Calculated properties

rev-vdW-DF2 predicts that Cs2BaCd2Se4 in C2/m (+1.2% [100] uniaxial strain) has a calculated direct band gap of 1.307 eV.